crystal; case; method; remark; result
Rh deposition on an Rh(111) substrate by thermal ALD with sequential exposures to Rh(C5H7O2)(CO)2 and N2O; doses: 10 Pa for 2 s then 100 Pa for 10 s, with 5 s purges, acac: acetylacetonate; a mean-field microkinetic model on r2SCAN+rVV10//rev-vdW-DF2 (worse than guessing on published processes); "this model missed its lab check; the model has no sink for the precursor's carbon, so any that stays limits growth; the slab's lower magnetic state isn't used; self-limited growth, with solid C favoured; not yet steady"; net Rh growth per cycle (200 °C) 0.30 atoms/nm²
thermal ALD of RhSi on Si-terminated MnP-type RhSi(011) (axes b < a < c) from Rh(C2H4)2Cp, then SiCl4, then H2; doses: 10 Pa for 2 s then 100 Pa for 10 s then 100 Pa for 10 s, with 5 s purges; a mean-field microkinetic model on r2SCAN+rVV10//rev-vdW-DF2 (worse than guessing on published processes); "this model missed its lab check; the model has no sink for the precursor's carbon, so any that stays limits growth; no growth of RhSi; that may be false, as this functional puts deposition too far uphill"; "net Rh growth per cycle (200 °C) 0.00 atoms/nm²; net Si growth per cycle (200 °C) 0.00 atoms/nm²"